Computed values

According to r2SCAN+rVV10, the reaction H* + H* → H2(g) (recombinative desorption) at two neighbouring top atoms (N-H and N-H) on H-terminated AlN(000-1) (0.75 ML H coverage, 1.00 nm² surface cell) (remark: this method missed its lab check on barriers; a spin crossing wasn't calculated; its electronic state is in doubt; the path was followed in a higher electronic state) has a barrier height of 5.31 eV and a reverse barrier height with respect to the products in their adsorbed state of 0.55 eV. According to ωB97M-V//r2SCAN+rVV10 with a CCSD(T) cluster correction, the etch step (*O)2Si(OH)2 + HCl(g) → (*O)2SiCl(OH) + H2O(g) (HCl replacing OH) on α-quartz SiO2(0001) with 9.7 geminal silanols per nm² (1.44 nm² cell) (remark: r2SCAN+rVV10 missed its lab check on barriers; the saddle may be that of another motion) has an intrinsic activation energy (relative to the adsorbed reactant) of 1.09 eV, an E<sub>TS</sub> relative to the separated reactants of 0.91 eV and an energy barrier of the back reaction from the adsorbed products of 0.82 eV. At the r2SCAN+rVV10 level, the reaction P=O + NH3 → P(NH2)-OH of one molecule with one P=O bond in phosphosilicate glass with one P to eight Si (modelled as Si32P4O74) (at one 1.45 Å bond picked for a low transition state and for a low product, with the attacked P bonded to 4 O, and the double bond's O to 1 P) (remark: barely checked against measurements; the glass is a bond-switching model; other bonds change too; probably about 0.2 eV too low, to judge by coupled cluster on molecules; includes the molecule's move from another atom, where it may react more easily) shows a reaction barrier measured from the molecule's most stable state beside the bond of 2.00 eV. At the RPBE//r2SCAN+rVV10 level, the etch step *ReF3 + *F → ReF4(g) (the Re is an adatom, and takes F from the terrace) on Re(0001) with a terrace F coverage of 1.0 nm⁻² (A = 1.05 nm² per surface cell) (remark: not checked against measurements; a higher saddle may lie on the way) shows an activation energy barrier of 0.72 eV and an energy barrier of the back reaction from the adsorbed products of 0.33 eV. At the r2SCAN+rVV10 level, the reaction SiH2Cl2(g) → SiH2Cl* + Cl* (dissociative adsorption) at the two atoms of one dimer (bare Si and bare Si) on H-precovered Si(001)-(2×1), reaction site excepted, with one Sb atom in the subsurface directly under the site (lateral cell area of 2.36 nm²) (remark: this method missed its lab check on barriers) shows an activation barrier from the adsorbed state of 0.33 eV, a TS energy vs. separated reactants of -0.04 eV, a reverse activation barrier E<sub>a</sub>(rev) of 1.45 eV and a ΔE‡_overall, largest rise from any state to a subsequent one of 0.33 eV. According to r2SCAN+rVV10, the reaction O-SiHCl2* + H2O → O-SiHCl(OH)* + HCl (co-reactant's ligand exchange; following O-H* + SiHCl3 → O-SiHCl2* + HCl; the grafted Si is bonded to one O of the surface) on amorphous InGaZnO<sub>4</sub> with a surface OH concentration of 6.9 per nm² (lateral cell area of 1.16 nm²) (remark: this method missed its lab check on barriers; a higher saddle may lie on the way; a lower path may exist; one patch of a glass that a learned potential made; the saddle covers only part of the step) has an activation barrier from the adsorbed state of 1.07 eV, a TS energy vs. separated reactants of 0.27 eV and a reverse barrier height with respect to the products in their adsorbed state of 0.56 eV. At the ωB97M-V//r2SCAN+rVV10 level, the reaction Si-H* + B2H6 → Si-B2H5* + H2 (ligand exchange on a hydrogen-ended surface) on Si(100)-(2×1):H, one H per surface dimer atom (lateral cell area of 1.18 nm²) (remark: not checked against measurements; other bonds change too) shows an activation barrier from the adsorbed state of 1.51 eV, a TS energy vs. separated reactants of 1.25 eV, a reverse barrier height with respect to the products in their adsorbed state of 1.27 eV and an E<sub>a</sub>,overall incl. desorption (largest energy increase from any state to a later one) of 1.53 eV. At the r2SCAN+rVV10 level, the reaction O-H* + Si2Cl6 → O-Si(SiCl3)Cl2* + HCl (first ligand exchange; SiCl3 = trichlorosilyl) on hydroxyl-covered β-Ga<sub>2</sub>O<sub>3</sub>(010) surface bearing 5.8 terminal and 5.8 bridging OH groups nm⁻² (lateral cell area of 1.37 nm²) (remark: this method missed its lab check on barriers; a lower path may exist) shows an activation barrier from the adsorbed state of 0.10 eV, a TS energy vs. separated reactants of -0.78 eV, a reverse barrier height with respect to the products in their adsorbed state of 0.41 eV and an E<sub>a</sub>,overall incl. desorption (largest energy increase from any state to a later one) of 0.34 eV. According to optB88-vdW//r2SCAN+rVV10, the reaction N-H* + B2H6 → N-B2H5* + H2 on amorphous Si3N4 with 4.3 NH2 and 4.3 NH per nm² (1.16 nm² cell) (remark: r2SCAN+rVV10 missed its lab check on barriers; a higher saddle may lie on the way; its edge-sharing tetrahedra may be unusually reactive; one patch of a glass that a learned potential made; other bonds change too; the saddle may be that of another motion; the slab has a lower form) has an E<sub>a</sub> from the adsorbed state of 1.94 eV and an apparent activation energy relative to the separated reactants of 1.47 eV. According to HSE06-D3(BJ)//r2SCAN+rVV10, the reaction HfCl4 → HfCl3* + Cl* (dissociative adsorption) on bare bixbyite In2O3(111) (1.78 nm² cell) (remark: r2SCAN+rVV10 missed its lab check on barriers; a lower path may exist; other bonds change too) has a barrier height with respect to the start of the path of 0.21 eV, a TS energy vs. separated reactants of -2.85 eV and a reverse activation barrier E<sub>a</sub>(rev) of 0.15 eV. According to optB88-vdW//r2SCAN+rVV10, the reaction Hf(OiPr)4 → C12H27HfO4* + H* (by C-H scission; Hf(OiPr)4 = tetraisopropoxohafnium) on pristine Ru(0001) (slab cell with a surface area of 1.57 nm²) (remark: r2SCAN+rVV10 missed its lab check on barriers) has an E<sub>a</sub> from the adsorbed state of 0.77 eV and an apparent activation energy relative to the separated reactants of -2.13 eV. At the rev-vdW-DF2//r2SCAN+rVV10 level, the reaction CoCp(CO)2 → Co(CO)2* + C5H5* (CoCp(CO)2 = dicarbonyl(cyclopentadienyl)cobalt) on bare TiN(100) (1.16 nm² cell) (remark: r2SCAN+rVV10 missed its lab check on barriers; a higher saddle may lie on the way; a lower path may exist; the adsorbed molecule has a nearly broken bond; the saddle may be that of another motion) shows an E<sub>a</sub> from the adsorbed state of 1.24 eV. At the RPBE//r2SCAN+rVV10 level, the reaction H* + H* → H2(g) (recombinative desorption) at neighbouring atoms of two dimers in one row (Ge-H and Ge-H) on otherwise clean Ge(001)-2×1, with one C atom as the first atom's partner in its dimer (2.56 nm² cell) (remark: r2SCAN+rVV10 missed its lab check on barriers; a spin crossing wasn't calculated) shows a barrier height of 1.44 eV. At the HSE06-D3(BJ)//r2SCAN+rVV10 level, the reaction SiH2Cl2(g) → SiHCl2* + H* (dissociative adsorption) at the two atoms of one dimer (bare Si and bare Si) on clean Si(001)-(2×1) with a single substitutional P in the top layer, at the nearest equivalent site not directly bonded to the reaction site (lateral cell area of 2.36 nm²) (remark: r2SCAN+rVV10 missed its lab check on barriers) shows an activation barrier from the adsorbed state of 0.27 eV, a TS energy vs. separated reactants of -0.37 eV, a reverse activation barrier E<sub>a</sub>(rev) of 2.19 eV and a ΔE‡_overall, largest rise from any state to a subsequent one of 0.27 eV. At the r2SCAN+rVV10 level, the reaction GeH3* + H* → GeH2* + H2(g) (elimination from an adsorbed fragment; the group's H leaves with the other site's H) at the two atoms of one dimer (Ge-GeH3 and Ge-H) on otherwise H-passivated Ge(001)-2×1 surface (lateral cell area of 2.56 nm²) (remark: not checked against measurements; a lower path may exist; may be too high, as the path was followed without spin) shows a barrier height of 2.09 eV. At the ωB97M-V//r2SCAN+rVV10 level, the ligand transfer F* + Si(CH3)4 → CH3* + SiF(CH3)3, which hands CH3 to a top Al atom (originally bonded to 2 O and 2 F) on fluorinated α-Al2O3(0001), with 10.2 F per nm² (1.37 nm² cell) (remark: r2SCAN+rVV10 missed its lab check on barriers; a higher saddle may lie on the way; the starting site has a lower form) shows an intrinsic activation energy (relative to the adsorbed reactant) of 1.00 eV, an E<sub>TS</sub> relative to the separated reactants of 0.64 eV, an energy barrier of the back reaction from the adsorbed products of 1.48 eV and an E<sub>a</sub>,overall (largest rise from any state to a later one, incl. desorption) of 1.00 eV.